First-principles data

When CsKInBi (R3m, no. 160) (at 1.5 GPa) is calculated with HSE06 hybrid DFT, the mean electron effective mass is 0.38 electron masses.
When CdBH5 (C2/c, no. 15) is calculated with DFT-LDA, the mean electron effective mass is 0.55 electron masses.
When Mg3Sn2ZnO6 (P4mm, no. 99) (at 6 GPa) is calculated with r2SCAN+D3(BJ), the mean electron effective mass is 0.62 electron masses.
When La2SiO5 (C2/c, no. 15) (+3% biaxial strain in the (001) plane, other dimensions held) is calculated with r2SCAN+SOC, the mean electron effective mass is 0.75 electron masses.
We ran rSCAN on PdPtSe2O6 (P-1, no. 2) (-2% uniaxial strain along [001]) and found that its mean electron effective mass is 1.54 electron masses.
When Sn2HfSiO6 (R3, no. 146) is calculated with TM, the mean electron effective mass is 0.96 electron masses.
We ran rVV10 on C4H9PO4Se (Pc, no. 7) (remark: doubtful) and found that its mean electron effective mass is 2.22 electron masses.
We ran vdW-DF-cx on InSeO3F (P-1) and found that its mean electron effective mass is 0.77 electron masses.
When Mg2CdZnTe4 (Pm, no. 6) is calculated with AK13, the mean electron effective mass is 0.24 electron masses.
In experiments on SrTiO3 (Pm-3m), the electron mass is 1.3 m_e (density-of-states, degenerate n-type, Schottky barrier tunnelling). When cubic SrTiO3 (Pm-3m, no. 221) (+3% shear strain between [001] and [110]) is calculated with OFR2, the mean electron effective mass is 0.57 electron masses.
When Na4MgSi2Se6 (C2, no. 5) is calculated with MS1, the mean electron effective mass is 0.77 electron masses.
We ran r2SCAN meta-GGA on CaLaAuSSe2 (Cmcm, no. 63) (at 4 GPa) and found that its mean electron effective mass is 0.29 electron masses.
When Zn4O3S (I-42m, no. 121) (+1.6% uniaxial strain along [110]) is calculated with GGA-PBEsol, the mean electron effective mass is 0.12 electron masses.
When Mg4TiSnO8 (P-1, no. 2) is calculated with GGA-PBEsol, the mean electron effective mass is 0.88 electron masses.
We ran DFT-LDA on S (P3221) (remark: doubtful: it relaxed to a cell whose proportions differ from the given one's by over 8%) and found that its mean electron effective mass is 0.47 electron masses.
We ran PBEsol+D3(BJ) on zinc-blende MgSe (+2.25% shear strain between [001] and [110]) and found that its mean electron effective mass is 0.19 electron masses.
We ran HISS on BaSrPb (P4/nmm) and found that its mean electron effective mass is 0.12 electron masses.
We ran LAK on LiCa2AgCl6 (R3, no. 146) and found that its mean electron effective mass is 0.52 electron masses.
When C6H18B3Cl6N3Pb3 (R3c, no. 161) is calculated with TM, the mean electron effective mass is 1.05 electron masses.
We ran GGA-PBEsol on AlPS2Se2 (P1, no. 1) and found that its mean electron effective mass is 0.64 electron masses.
When MgHgZn3S5 (Imm2, no. 44) (on the lattice of MgHgZn3Se5) is calculated with r2SCAN meta-GGA, the mean electron effective mass is 0.18 electron masses.
When In2Ga2Al3As7 (R3m, no. 160) is calculated with r2SCAN meta-GGA, the mean electron effective mass is 0.07 electron masses.
When MgY2SiN4 (I-42m, no. 121) is calculated with TASK, the mean electron effective mass is 0.69 electron masses.
We ran r2SCAN meta-GGA on KRb2Ag3O6 (C2/m) (C2/m order with 67% unlike pairs) and found that its mean electron effective mass is 0.78 electron masses.
We ran HSE06 hybrid DFT on Y4Li4Se3STe4 (Pm, no. 6) (remark: doubtful) and found that its mean electron effective mass is 0.80 electron masses.
We ran HLE16 on Cu2ZnSiS2Se2 (Fmm2) (at 4 GPa) and found that its mean electron effective mass is 0.28 electron masses.
When C10H6Te2 (P-1) (at 0.5 GPa) is calculated with r2SCAN+D3(BJ)-ATM, the mean electron effective mass is 1.55 electron masses.
We ran r2SCAN+D3(BJ) on C6Cl4S4 (P21/c) (+2.4% uniaxial strain along [001], other dimensions held) and found that its mean electron effective mass is 1.43 electron masses.
When Sn3As4 (P-43m, no. 215) is calculated with PBEsol+D3, the mean electron effective mass is 0.25 electron masses.
When C20H16Br2 (P-1, no. 2) (at 3 GPa) is calculated with rVV10, the mean electron effective mass is 1.25 electron masses.
We ran GLLB-SC on AgBC4N4 (P-43m, no. 215) (at 3 GPa) (remark: doubtful: the differences between the cells may be largely numerical noise or rounding) and found that its mean electron effective mass is 3.15 electron masses.
When NaTlIn2ICl3 (Pm, no. 6) is calculated with GGA-PBEsol, the mean electron effective mass is 0.50 electron masses.